Calculated properties

| Compound | System | Functional | Remark | Result |
|---|---|---|---|---|
| the reaction CH3CH2CH2* → CH3CH2CH* + H* on Ru(10-11) | - | harmonic transition-state theory on r²SCAN+rVV10//rev-vdW-DF2 | the same calculation in rev-vdW-DF2 missed its lab check on barriers | log10 of the forward rate coefficient in s⁻¹ at 200 °C 9.4; log10 of the forward rate coefficient in s⁻¹ at 300 °C 10.1; log10 of the forward rate coefficient in s⁻¹ at 400 °C 10.6; lg(k$_{rev}$/s⁻¹) at 300 °C, site-normalised, unit coverages 4.5 |
| gaseous boron trichloride (BCl3) | Cl atom (bonded to B; one of 3 alike), molecule in vacuo | HSE06 ΔSCF on r²SCAN+rVV10 geometries | - | E$_{B}$(Cl 2p3/2) (E$_{vac}$ = 0, calibrated to one experimental line) 206.89 eV; ΔBE(Cl 2p3/2) vs. Cl bonded to H in HCl(g) -0.50 eV |
| solution-phase equilibrium [In(C$_{4}$H$_{5}$O$_{6}$)(H$_{2}$O)$_{5}$]²⁺ ⇌ [In(C$_{4}$H$_{4}$O$_{6}$)(H$_{2}$O)$_{4}$]⁺ + H⁺ + H$_{2}$O (solvent: water) | ligand, in any protonation state: L-tartrate | LC-ωPBE-D3(BJ)/SMD//B3LYP-D4 with no outer waters and a literature proton hydration energy | the same calculation in ωB97M-V/SMD missed its lab check; the method's mean absolute error on like measurements is 4.1 log units | pKa (25 °C) -1.6 |
| Si–Cl bond cleavage by F⁻ in Si(SiH$_{3}$)$_{3}$–Cl (a cluster model of halogen-etched silicon) in aqueous solution | 1 M etchant, 2 more waters treated explicitly, associative channel | ωB97M-V/SMD//B3LYP-D4 | this method missed its lab check | reactant complex (RC) electronic energy relative to infinitely separated reactants -32.1 kJ/mol; electronic energy of the adduct intermediate relative to the separated reactants -100.1 kJ/mol; ΔE$_{el}$(separated reactants → product complex) -108.9 kJ/mol |
| H/Ge(001)-(2×1), H-covered everywhere but the reaction site | reaction GeH2(g) → GeH2* (addition to dangling bonds; the Ge atom bridges the two sites) at the two atoms of one dimer (bare Ge and bare Ge), surface supercell of 2.56 nm² | r²SCAN+rVV10 | - | zero-point energy correction to the reaction energy from the separated reactants to the product 0.13 eV |
| hydroxylated rutile SnO$_{2}$(110) with 4.7 terminal and 4.7 bridging OH groups per nm² | reaction O-H* + SiMe3(NMe2) → O-SiMe3* + HNMe2 (first ligand exchange), surface supercell of 1.29 nm² | r²SCAN+rVV10 | sensitive to the slab's thickness; the saddle covers only a later part of the step | R(H-N) in the transition-state geometry, new bond 1.03 Å; R(Si-O) in the transition-state geometry, new bond 2.13 Å; TS bond length of the O–H bond that is cleaved 3.26 Å; TS bond length of the Si–N bond that is cleaved 2.00 Å; lower bound on the size of the imaginary frequency along the reaction coordinate at the TS 97 1/cm |
| amorphous Si$_{3}$N$_{4}$ with 4.3×10¹⁴ cm⁻² NH$_{2}$ and 4.3×10¹⁴ cm⁻² NH | tricarbonyl(cycloheptatriene)molybdenum adsorbed on a full inhibitor layer of acetylacetone (enol) (bound by Hacac + NH2* → C5H7O2* + NH3; 3.4 per nm²), A = 1.16 nm², P = 10 Pa | transition-state theory on HSE06-D3(BJ)//r²SCAN+rVV10 | not checked against measurements; one patch of a glass that a learned potential made; the slab has a lower form; with estimated vibrations | log10(equilibrium coverage) of the molecularly adsorbed species at 250 °C, as a fraction of sites and with reactions neglected -8.6 |
| zinc-blende AsGa | arsenic-on-gallium antisite defect, overall spin moment 0 μB when the defect charge is +2, 1 μB when it is +1 | HISS | such values missed their lab check | lattice relaxation energy in charge state +2, starting from the relaxed structure of charge state +1 0.18 eV; Huang-Rhys parameter for charge state +2, from the relaxed geometry of charge state +1 8.3; effective harmonic phonon energy of the q = +2 potential energy curve in the +2/+1 configuration coordinate diagram 21 meV; lattice relaxation energy in charge state +1, starting from the relaxed structure of charge state +2 0.18 eV; Huang-Rhys parameter for charge state +1, from the relaxed geometry of charge state +2 8.6; effective harmonic phonon energy of the q = +1 potential energy curve in the +2/+1 configuration coordinate diagram 21 meV |